First-principles data

Q: What does PBEsol give for LaCoPb₂Si in #42?
A: The volume is 22.3 Å³/atom.

Q: What does r2SCAN give for KMoPO5Cl in P4/nmm?
A: The volume is 17.0 Å³/atom.

Task: estimate the r2SCAN result for CaPd₂Au₄ in #139.
Answer: volume 18.5 Å³/atom

Q: What does r²SCAN+D4 give for In₂S₂Se in #166?
A: The volume is 23.5 Å³/atom.

Task: estimate the MACE-MPA-0 (machine-learned potential) result for Ni₂In₂Bi in #156.
Answer: volume 20.1 Å³/atom

Task: estimate the SevenNet-l3i5 (machine-learned potential) result for Li₂CdCoN₂ in #8.
Answer: volume 11.6 Å³/atom

Task: estimate the PBEsol result for Hf₄NbC₂N₃ in #8.
Answer: volume 11.6 Å³/atom

Task: estimate the HSE06 result for Lu6Al2N in Fm-3m.
Answer: volume 22.8 Å³/atom

Q: What does PBEsol give for Ti₂PdNi₂ in #127?
A: The volume is 13.2 Å³/atom.

Task: estimate the r2SCAN result for ordered Sn₀.₅Ge₀.₅ in #51.
Answer: volume 28.9 Å³/atom

Task: estimate the PET-OMat-S (machine-learned potential) result for Sc2Zr3Co2 in P-1.
Answer: volume 19.6 Å³/atom

Q: What does PBEsol give for CaCu4As2 in P42/mnm?
A: The volume is 15.2 Å³/atom.